First-principles data

- HfV2O7 (R-3): r²SCAN+U+rVV10 net magnetization 0.00 μ_B/atom
- CaCuTiNbO<sub>6</sub> (R3): hybrid DFT (HSE06) net magnetization 0.00 μ_B/atom
- TbCuGeH<sub>2</sub> (P6<sub>3</sub>/mmc): DFT (PBEsol) (remark: 4f moments left out) net magnetization 0.00 μ_B/atom
- CsScTe<sub>2</sub> (R-3m): r²SCAN+rVV10 net magnetization 0.00 μ_B/atom
- CrO<sub>2</sub> (Pbcn): DFT (r2SCAN) net magnetization 0.67 μ_B/atom [measured: CrO2 (P42/mnm): saturation moment per atom 0.67 μB (approximate)]
- LiZn<sub>2</sub>Ge (F-43m): DFT (r2SCAN) net magnetization 0.00 μ_B/atom
- Zr<sub>4</sub>O<sub>5</sub>N<sub>2</sub> (Cc): DFT (r2SCAN) net magnetization 0.00 μ_B/atom
- MgAgB (P-3m1): DFT (r2SCAN) net magnetization 0.00 μ_B/atom
- Ge<sub>2</sub>SiAs (R-3): r²SCAN+D4 net magnetization 0.00 μ_B/atom
- Rb2Bi (Pnma): DFT (r2SCAN) net magnetization 0.00 μ_B/atom
- Dy2MgTiO6 (P21/c): r²SCAN+rVV10 (remark: 4f moments left out) net magnetization 0.00 μ_B/atom
- Ta2ZnC (P63/mmc): DFT (r2SCAN) net magnetization 0.00 μ_B/atom